Si0.5Ge0.5(100)-(2×1), with one H on each dimer atom, etch step (*Ge)(*Si)(*SiH)Ge(OH) + H2O(g) + H2O(g) → (*Ge)(*Si)Ge(OH)2 + *SiH2 + H2O(g) (H2O breaking the Ge-Si dimer bond, with a second H2O as the proton's relay), at the Ge that starts bonded to O at 1.81, Si at 2.40, Si at 2.48 and Ge at 2.45 Å, whose 2.48 Å bond breaks, 1.22 nm² cell by r2SCAN+rVV10 (remark: one random arrangement of the alloy) → change in outward dipole moment per cell after the reaction step and removal of any gaseous product, relative to the surface before the step 0.08 e Å
ditantalum nitride (P-3m1), free-standing (01-11) slab, 0.47 nm thick,, slab of 6 atomic layers cleaved to leave Ta 0.18 Å above the underlying N plane on each face by r²SCAN → g(E_F), electronic density of states per atom at the Fermi level 0.632 states/(eV atom)
amorphous In-Zn-O with In:Zn = 2:1, O atom (of those within 4 Å) whose 1s level changes most at an O vacancy (charge 0) by r²SCAN (remark: such values missed their lab check; a learned potential made the glass; some sites may ionize in a larger cell; some sites aren't minima in HSE06; some sites include a lasting rearrangement of the glass) → ¹⁷O C_Q magnitude (mean of 23 sites) 3.36 MHz, smallest absolute ¹⁷O NQCC (C_Q) of 23 oxygen sites 1.12 MHz, ¹⁷O C_Q magnitude (max of 23 sites) 5.68 MHz, ¹⁷O NQCC (C_Q) magnitude scatter (1σ, N = 23 sites) 1.51 MHz, size of the quadrupole coupling C_Q of ¹⁷O, mean over the 7 sites where it's bonded to 3 In 5.09 MHz, mean magnitude of the ¹⁷O quadrupolar coupling constant C_Q over the 6 sites coordinated by 3 In and 1 Zn 2.38 MHz
F at the Cu(111)/TiN(111) coincidence interface with Ti-terminated TiN, most compressed Cu site, solute density 1/0.66 nm⁻², coincidence cell 4:3, twist 30°, ε(TiN) = -2.4%, -2.4% by r²SCAN (remark: not checked against measurements; an idealized interface, with no sites tried inside the TiN) → E_seg relative to a substitutional site in bulk Cu (negative if bound) 0.00 eV
germanium (100) surface in the 2×1 reconstruction with one bromine atom at each end of every dimer, etch step (*Ge)2(*GeBr)GeBr + HCl(g) → (*Ge)2GeBrCl + *GeHBr (HCl breaking the Ge-Ge dimer bond), cell area 1.28 nm² by rev-vdW-DF2//r2SCAN+rVV10 (remark: r2SCAN+rVV10 missed its lab check on barriers) → ΔE‡ relative to the adsorbed reactants 1.71 eV, barrier height relative to the separated reactants 1.53 eV, back-reaction barrier 1.00 eV
gaseous ScMe, name: methylscandium by binary-encounter-Bethe (BEB) theory on G0W0 levels//ωB97X-D3(BJ) (remark: not checked against measurements; spin-contaminated) → total electron-impact ionization cross section Q_ion(8 eV) 0.885 Å², total electron-impact ionization cross section Q_ion(10 eV) 1.82 Å², total electron-impact ionization cross section Q_ion(12 eV) 2.77 Å², total electron-impact ionization cross section Q_ion(15 eV) 4.09 Å², total electron-impact ionization cross section Q_ion(20 eV) 5.94 Å², total electron-impact ionization cross section Q_ion(30 eV) 7.97 Å²
amorphous multicomponent oxide with In, Ga and Zn cations in a mole ratio of 1:1:4, Zn atom (bonded to 4 O at 1.93 to 1.98 Å), undefected host, quenched structure no. 5 by r2SCAN with semicore states (remark: such values missed their lab check; a learned potential made the glass) → C_Q(⁶⁷Zn) -18.1 MHz
reaction H2* → 2 H* on Ru/Si-terminated CsCl-type RuSi(110) precovered with 6.2 P per nm², supercell area of 0.97 nm² by harmonic transition-state theory on optB88-vdW//rev-vdW-DF2 (remark: the same calculation in rev-vdW-DF2 missed its lab check on clean surfaces' barriers) → log10(k_1/s⁻¹), forward step, T = 200 °C 2.7, log10(k_1/s⁻¹), forward step, T = 300 °C 4.1, log10(k_1/s⁻¹), forward step, T = 400 °C 5.1, 300 °C reverse rate constant per site at unit coverages, log10(k/s⁻¹) 7.4, log10 of the reactive sticking probability at 300 °C -7.4
N_O near the SiO2/Al0.25Ga0.75N heterointerface on the polar faces, N-face (000-1) Al0.25Ga0.75N/a-SiO2 interface 2, site 5.5 Å into the SiO2, bonded to 2 Si by HSE06 (remark: one site in one model; not converged with the cell's size; an unsure charge correction; this method missed its lab check; includes rebonding) → optical (vertical) defect level for charge +3 → +2, referenced to the valence band edge of Al0.25Ga0.75N 2.19 eV, energy gained by relaxing the defect in charge state +2 from the geometry of charge state +3 1.86 eV, ΔQ between the relaxed geometries of charge states +3 and +2 6.5 amu^½ Å
the gas-phase ligand exchange Rh(acac)(cod) + AlCl3 → Rh(cod)Cl + Al(acac)Cl2, acac: acetylacetonate, cod: 1,5-cyclooctadiene by ωB97M-V//ωB97X-D3(BJ) → Eckart transmission coefficient for the highest-energy transition state at 100 °C 1, Eckart transmission coefficient for the highest-energy transition state at 200 °C 1, Eckart transmission coefficient for the highest-energy transition state at 300 °C 1, Eckart transmission coefficient for the highest-energy transition state at 400 °C 1
Si–O bond cleavage in Si(OH)F2-OSi(OH)3 (SiO2 cluster model) by HF with HCl in aqueous solution, extra explicit H2O: 3, etchant: 1 mol/L, preassociated, mechanism: associative by ωB97M-V/SMD//B3LYP-D4 (remark: this method missed its lab check) → electronic part (gas phase) of the Gibbs activation barrier at 25 °C -64.6 kJ/mol, continuum solvation contribution to ΔG‡ at 25 °C 27.1 kJ/mol, zero-point correction to the Gibbs free energy barrier at 25 °C 14.7 kJ/mol, ΔH‡_thermal (25 °C, excl. ZPE) -2.4 kJ/mol, −TΔS contribution to ΔG‡ at 25 °C 61.6 kJ/mol
niobium disilicide (P6222), Ir dissolved, element-rich limits at μ_i = μ_i(pure element) or where a vacancy formation energy reaches zero, other compounds neglected by RPBE on r2SCAN geometries (remark: the same calculation in r2SCAN missed its lab check) → equilibrium E_a for Si-vacancy-assisted diffusion from the ground-state site, Nb-rich 1.88 eV, activation energy for Si-vacancy-mediated diffusion at equilibrium under Si-rich conditions, referenced to the most stable site 4.32 eV
zinc-blende gallium arsenide (F-43m), H-Cu pair (H_i–Cu_Ga), total magnetic moment 1 μB for q = 0 and 0 μB for q = -1 by HISS (remark: such values missed their lab check) → accepting-mode phonon energy ħΩ for charge state 0, along the 0/-1 configuration coordinate 14 meV, ΔE_rel at q = -1, initial geometry q = 0 0.12 eV, Huang–Rhys S of the final charge state -1 after a vertical transition at the geometry of charge state 0 7.8, accepting-mode phonon energy ħΩ for charge state -1, along the 0/-1 configuration coordinate 15 meV, PL FWHM (0 K, electron capture, initial charge 0) 0.11 eV
hydroxylated α-Al2O3(0001), with 15.3 bridging OH per nm², band of the O-H stretch of hydrogen-bonded OH bonded to three Al (one mode per cell) at the reacting site after the step O-SiMe3* + Al2Me6 → O-Al2Me5* + SiMe4 (earlier: SiMe3(NMe2) binds at O-H and loses NMe2 as HNMe2), 1.4 nm² cell by r2SCAN+rVV10 (remark: such values missed their lab check in r2SCAN+rVV10; the product may have lower forms; rough for a hydrogen-bonded group) → Morse-corrected vibrational frequency 2952 cm^-1
2H-aluminum nitride, N-N pair (N_i–N_i), charge +1, spin 1/2, about C1 symmetry, nucleus: Al with 5 N at 1.78 to 2.28 Å, 2.28 Å from the atom with the most spin by HSE06 (remark: the isotropic part lacks core polarization) → principal ²⁷Al hyperfine coupling of smallest magnitude 17.8 MHz, aluminum-27 A-tensor principal value ranked second by magnitude 18.5 MHz, aluminum-27 A-tensor principal value with the largest magnitude 24.0 MHz
SiGe (F-43m) with N on 0.926% of the Ge sites (2.2×10²⁰ cm⁻³), ordered alloy, periodic array of neutral dopants, at the undoped r2SCAN lattice, site symmetry 3m, no spin-orbit coupling by r²SCAN (remark: not checked against measurements) → CBM-referenced L-valley energy of the dopant-free host 0.421 eV, change with doping in the height of the L valley above the conduction band edge 0.003 eV
platinum dialuminide (Fm-3m), carbon trapped by the platinum vacancy by PBEsol on rescaled r2SCAN geometries (remark: not checked against measurements; the lowest interstitial has a host atom off its site, which may take a high barrier to reach; in the undisturbed crystal it would dissolve less, bind to vacancies more strongly and perhaps move faster) → log10 of the vacancy concentration per host atom required to trap 50% of the C at 100 °C -26.8, log10 of the vacancy concentration per host atom required to trap 50% of the C at 400 °C -14.7, log10 of the vacancy concentration per host atom required to trap 50% of the C at 800 °C -9.1
InAl3As4 (P-43m), Ge-on-Al substitution (Ge_Al), ordered alloy, chemical potentials referenced to the elemental phases by HSE06 (remark: not checked against measurements) → defect formation enthalpy with the Fermi energy at midgap 1.57 eV, ground-state defect charge for E_F − E_V = E_g/2 1 e, formation energy at the VBM for charge state +1 0.50 eV, formation energy at the VBM for charge state 0 2.19 eV, formation energy at the VBM for charge state -1 4.19 eV
intermediate in the aqueous oxidation of the Si-Si bond of Si(SiH3)F2-SiH3 (a cluster model of silicon) by H2O2, 4 further explicit waters, etchant at 1 mol/L, multistep oxidation; at this point: adduct by ωB97M-V/SMD//B3LYP-D4 → Wiberg index of the scissile Si–Si bond to the leaving group 0.90, IAO-derived charge of the silicon center 1.17 e, intrinsic atomic orbital (IAO) charge of the departing silicon 0.31 e, Wiberg bond index (WBI) for the new Si-O bond 0.48
single Pd atom adsorbed on Ru(0001) by r2SCAN+rVV10 → d_min(adatom–Ru) at the lowest-energy adsorption site 2.57 Å, perpendicular height over the clean surface's highest atom, in the most favorable site 2.01 Å, net atomic charge from Bader analysis at the most stable site -0.16 e, absolute value of the Hirshfeld-projected spin moment on the adatom, most stable site 0.00 Bohr magnetons
dissociation of Mo(PF3)6* into Mo(PF3)5* and PF3* on the Mo(110) surface precovered with PF3 at 1.7 nm⁻², supercell area of 1.75 nm² by RPBE//rev-vdW-DF2 (remark: a lower path, on which other bonds change too, may exist; only an estimate, as no saddle converged; the reactant is unbound in this method, so this means little) → E_a from the adsorbed reactant 2.47 eV
baddeleyite-type hafnium oxide, vacancy-vacancy pair (V_O–V_O), 4-fold Hf-coordinated O site (mean distance 2.20 Å) and 4-fold Hf-coordinated O site (mean distance 2.20 Å), total magnetic moment 0 μB for q = 0 and 1 μB for q = -1, metastable configuration for q = 0 by r²SCAN (remark: such barriers missed their lab check, and real ones can be far lower) → classical barrier for electron capture at charge state 0 (configuration-coordinate diagram) 0.00 eV, Marcus barrier height for electron trapping at the defect with charge 0 0.00 eV
amorphous Ga-Zn-O with Ga:Zn = 1:5, O atom (bonded to 1 Ga and 3 Zn; 2.60 Å from the defect) at interstitial H (charge -1; as H on metal; nearest metals Zn at 1.7 Å, Ga at 1.8 Å, Zn at 2.2 Å, Zn at 3.0 Å and Zn at 3.1 Å) by r²SCAN (remark: such values missed their lab check; a learned potential made the glass; usually not the lowest form at this charge; the sign means little, as η is near 1) → ¹⁷O QCC (C_Q) -2.48 MHz, EFG tensor asymmetry 0.90
elementary step CF2CCHC(CF2)OH* → CF2CCHC(CF2)O* + H* on the Al/Cu-terminated θ-CuAl2(101) surface by optB88-vdW//rev-vdW-DF2 (remark: the same calculation in rev-vdW-DF2 missed its lab check) → E_a from the adsorbed reactant 0.55 eV, TS energy vs. gas-phase reactant -1.88 eV
hafnium diboride (P6/mmm), Ir dissolved, element-rich limits at μ_i = μ_i(pure element) or where a vacancy formation energy reaches zero, other compounds neglected by r²SCAN (remark: not checked against measurements; may not be converged with the cell's size; this route is in doubt) → equilibrium E_a for interstitial diffusion from the ground-state site, Hf-rich 9.49 eV, equilibrium E_a for interstitial diffusion from the ground-state site, B-rich 10.24 eV
perovskite-phase SrHfO3 with Zn occupying 1 of the Hf sites and La occupying 2 of the Sr sites in 8 formula units, lowest-energy configuration found, zero stress, space group P1 by HSE06 on r2SCAN+rVV10 geometries (remark: not checked against measurements) → theoretical band gap 5.13 eV
amorphous HfAl2O5 network, reaction Hf-O + H2 → Hf-H + H-O of one molecule with one Hf-O bond, one representative 2.11 Å bond, the attacked hafnium having 7 O neighbours and the leaving O having 2 Al and 1 Hf neighbours at 100° and 101° from the bond, in the reacted configuration by r2SCAN+rVV10 (remark: a learned potential made the glass; other bonds change too; the attacked bond doesn't fully break) → net Bader charge of the hafnium atom under attack 2.57 e, net Bader charge on the departing O -1.46 e, partial charge (Bader) on the attacking H of the molecule -0.66 e, transferred-H Bader charge 0.62 e
a single Pd adatom at an A step (with a square microfacet) of Ir(111) by transition-state theory on RPBE with r2SCAN+rVV10's prefactor (remark: the same calculation in r2SCAN+rVV10 missed its lab check on barriers) → terrace diffusion hop rate per path at 25 °C 2.4e+09 s⁻¹, terrace diffusion hop rate per path at 100 °C 9.1e+09 s⁻¹, terrace diffusion hop rate per path at 250 °C 4.2e+10 s⁻¹
SiH2I2* dissociating to SiH2I* and I* on δ-Ni2Si(100) (b < a < c), Ni-terminated and precovered with 22.9 Ni/nm², supercell area of 1.05 nm² by rev-vdW-DF2 (remark: this method missed its lab check on clean surfaces' barriers; the saddle is mainly another motion than the bond's breaking; further bonds break past the saddle) → TS energy vs. gas-phase reactant -1.55 eV
reaction Ru(tmm)(CO)3* → Ru(tmm)(CO)2* + CO* on Al-terminated RuAl(100) precovered with 6.2 CH3 per nm², 1.61 nm² cell, tmm: trimethylenemethane by harmonic transition-state theory on optB88-vdW//rev-vdW-DF2 (remark: the same calculation in rev-vdW-DF2 missed its lab check on clean surfaces' barriers; DFT didn't follow the whole path; may be too fast, as any rise to the separated fragments isn't counted) → log10(k_1/s⁻¹), forward step, T = 200 °C -5.5, log10(k_1/s⁻¹), forward step, T = 300 °C -2.8, log10(k_1/s⁻¹), forward step, T = 400 °C -0.8, log10 of the probability of reaction per impinging gas molecule at 300 °C, provided the layer does not block it -13.7
gaseous Fe(OAc)3⁺, triplet, cation of: tris(acetato)iron by ωB97X-D3(BJ) → Fe Hirshfeld charge 0.53 e, least positive Hirshfeld charge on one acetato ligand 0.15 e, most positive Hirshfeld charge on one acetato ligand 0.17 e, Hirshfeld spin population on the Fe atom 2.00, Hirshfeld spin population on each acetato ligand 0.00
Ti monomer on the bare WC(0001) surface with W termination by transition-state theory on RPBE with r2SCAN+rVV10's prefactor (remark: the same calculation in r2SCAN+rVV10 missed its lab check on barriers) → single-path hopping rate in the most favourable direction at 25 °C 1.3e+10 s⁻¹, single-path hopping rate in the most favourable direction at 100 °C 3.6e+10 s⁻¹